With r²SCAN, we obtain for NaCuAsO4 (P2_1/c, #14) a shear modulus of elasticity of 44.0 GPa, a modulus of elasticity of 113 GPa, a Poisson's ratio ν of 0.29, a ρ of 4.46 g/cm3, a bulk modulus under hydrostatic loading of 83.3 GPa and a Ranganathan–Ostoja-Starzewski anisotropy index of 0.37.

With r²SCAN, we obtain for ZrAuZn (P-6m2, #187) a shear modulus of elasticity of 52.9 GPa, a modulus of elasticity of 140 GPa, a Poisson's ratio ν of 0.32, a ρ of 11.1 g/cm3, a bulk modulus under hydrostatic loading of 128 GPa and a Ranganathan–Ostoja-Starzewski anisotropy index of 0.73.

Calculations on Cs3MnBr5 (I4/mcm, #140) with r2SCAN+U+rVV10 yield a shear modulus of elasticity of 8.1 GPa, a modulus of elasticity of 20.3 GPa, a Poisson's ratio ν of 0.26, a ρ of 4.10 g/cm3, a bulk modulus under hydrostatic loading of 13.9 GPa and a Ranganathan–Ostoja-Starzewski anisotropy index of 0.74. As measured, it has a density of 3.95 g/cm³ (Cs3CoCl5 type, X-ray density, X-ray powder diffraction).

With r²SCAN, we obtain for NbNi4Pd (F-43m, #216) a shear modulus of elasticity of 115 GPa, a modulus of elasticity of 295 GPa, a Poisson's ratio ν of 0.29, a ρ of 9.90 g/cm3, a bulk modulus under hydrostatic loading of 232 GPa and a Ranganathan–Ostoja-Starzewski anisotropy index of 0.03.